Computed values

We ran DFT-PBE on Cd2MgSe3 (space group P3m1) (+4.5% [1-100] uniaxial strain) (remark: doubtful: it includes the strain energy of another functional's geometry) and found that its strain energy E_s is 1.797 meV per atom. We ran optB88-vdW on HfMoPb2S4 (space group P-6m2) (+3% [1-100] uniaxial strain) and found that its density of electronic states g(E) within roughly 0.2 eV on either side of the Fermi level is 0.635 states/eV per atom, its strain energy E_s is 6.681 meV per atom and its uniaxial stress (+ tensile, − compressive) is 2.921 GPa.